Simulation summary

crystal & symmetry & system & functional & remark & result \\
\hline
cubic Rh & #225 & Sn$_{Rh}$ defect & RPBE + defect scattering theory & - & residual resistivity in the dilute limit 3.35 μΩ cm per at.% \\
reaction ScHCp2* + H* → ScCp2* + H2* on Al/Sc-terminated Al3Sc(111) & - & - & rev-vdW-DF2 & this method puts whole depositions too far uphill & reaction energy (each species adsorbed separately) 0.54 eV \\
transition state of the gas-phase reaction CoCp2 + SiH(NH2)3 → CoHCp + Si(NH2)3(cyclo[CHCHCHCHCH]) & - & quartet path; second reactant: a molecular model of a hydride on nitride; surface modeled: silicon nitride & ωB97X-D3(BJ) & another of the model's groups binds in the highest saddle, which may lie too low & net spin population on the first reactant's atoms 2.86 \\
gaseous GaH2Cl & - & name: chlorodihydridogallium & ωB97X-D3(BJ) & - & harmonic wavenumber (mode 1 of 6 in ascending order) 426 cm-1; harmonic wavenumber (mode 2 of 6 in ascending order) 508 cm-1; harmonic wavenumber (mode 3 of 6 in ascending order) 629 cm-1; harmonic wavenumber (mode 4 of 6 in ascending order) 750 cm-1; harmonic wavenumber (mode 5 of 6 in ascending order) 2058 cm-1; harmonic wavenumber (mode 6 of 6 in ascending order) 2059 cm-1 \\
3C-SiC & #216 & V$_{Si}$ defect, 3C polytype, charge +1, spin 1/2, about C2v symmetry, nucleus: Si with 4 C at 1.85 to 1.90 Å, 1.85 Å from the atom with the most spin, mean of 6 alike & r2SCAN on HSE06 geometries & a lower, rearranged state exists; the state is in doubt; may be spin-contaminated & net spin on the atom (in its Voronoi cell) 0.006 electrons \\
Cl at an Al site of the [1$\bar{1}$0] Σ9 (221) symmetric tilt grain boundary in RuAl with the CsCl structure & - & substitutional at an Al site 1.2 Å from the GB plane, one solute per 0.80 nm² & r²SCAN & not checked against measurements; the solute relaxes over 1 Å off that site & segregation energy from a substitutional site in bulk RuAl (negative if bound) -0.51 eV \\
*Mo(NH$_{2}$)F$_{2}$ + *H → *Mo(NH$_{2}$)F + *HF over Mo/N-terminated β-phase Mo$_{2}$N(001) & - & - & optB88-vdW//rev-vdW-DF2 & this method puts whole depositions too far uphill & reaction energy (each species adsorbed separately) 1.39 eV \\
the gas-phase reaction AlH2I → AlH2 + I & - & - & CCSD(T)//PBE0-D3(BJ) & not checked against measurements & bond dissociation enthalpy at 298 K 351.8 kJ/mol \\